| Formula | Space group | Case | Functional | Remark | Result |
|---|---|---|---|---|---|
| Co-Ni compound Co5Ni2 | - | (001) film, about 11 Å thick ({210} on the underlying cubic axes) | GGA-PBEsol | - | work function φ 4.37 eV |
| indium hafnium nitride InHf5N4 | C2/m | - | optB88-vdW | doubtful: it includes the strain energy of another functional's geometry | enthalpy of formation -1.12 eV per atom |
| Nb-Ni-Cu-Al compound NbNiCuAl | F-43m | - | DFT-LDA | - | average DOS within approximately ±0.4 eV of the Fermi level 0.586 states/eV per atom |
| CaLa2SnO6 | R-3 | Ta substituting for Sn, 1 in 4 | AM05 | - | net spin magnetisation per cell 1 μ_B; maximum local spin moment 0.435 μ_B |